First-principles data

According to r2SCAN+rVV10, hexafluoroacetylacetone (enol) adsorbed on a free monolayer of h-BN (coverage 0.74 per nm², intact) has a closest-contact distance between adsorbate F and surface B atoms not bonded to each other of 3.00 Å.